Calculated properties

With HSE06, we obtain for YScCu4 in C2/m (remark: without LO-TO splitting) a highest phonon wavenumber at q = 0 (without LO–TO splitting) of 253 cm^-1.

Calculations on V₃B₄ in No. 71 (in the Mo₃B₄ lattice) with SevenNet-l3i5 (machine-learned potential) (remark: without LO-TO splitting) yield a highest phonon wavenumber at q = 0 (without LO–TO splitting) of 765 cm^-1.

With PBEsol, we obtain for VRuAs in No. 216 (remark: without LO-TO splitting) a highest phonon wavenumber at q = 0 (without LO–TO splitting) of 264 cm^-1.

Calculations on WMoVCrC₂ in No. 99 with HSEsol (remark: without LO-TO splitting) yield a highest phonon wavenumber at q = 0 (without LO–TO splitting) of 671 cm^-1.

Calculations on ordered Hg₀.₇₅Zn₀.₂₅Se₀.₂₅Te₀.₇₅ in No. 25 with PBEsol (remark: without LO-TO splitting) yield a highest phonon wavenumber at q = 0 (without LO–TO splitting) of 181 cm^-1.

Calculations on ordered TiPdGe₀.₅Si₀.₅ in No. 160 ((0001) in-plane biaxial strain of +2.4%) with r2SCAN (remark: without LO-TO splitting) yield a highest phonon wavenumber at q = 0 (without LO–TO splitting) of 317 cm^-1.

With PBEsol, we obtain for Sc₆O in No. 162 (-4.5% strain applied along the [0001] axis) (remark: without LO-TO splitting) a highest phonon wavenumber at q = 0 (without LO–TO splitting) of 390 cm^-1.

With r2SCAN, we obtain for Ti₂Co₂Ag in No. 71 (remark: doubtful; without LO-TO splitting) a highest phonon wavenumber at q = 0 (without LO–TO splitting) of 333 cm^-1.